DFT results

Ag1 As3 H2 O9(010) slab (P-1, No. 2)
functional: r2SCAN+rVV10
adsorption energy of whole H2 in the try's functional: -0.14 eV